Computed values

DFT-PBEsol run on ordered Hf₀.₇₅Ti₀.₂₅O₂ (I4̄2m) finished: calculated lowest direct band-gap energy E_dir = 3.564 eV
SCAN run on HfSiC2 (P3m1) finished: calculated lowest direct band-gap energy E_dir = 1.530 eV
DFT-PBEsol run on KAgCl₂ (potassium dichloroargentate) (P4/mmm) finished: calculated lowest direct band-gap energy E_dir = 2.702 eV
HSE06@PBE run on Al₂Y₅LaO₁₂ (Cm), +2.25% shear strain between [001] and [010] finished: calculated lowest direct band-gap energy E_dir = 6.265 eV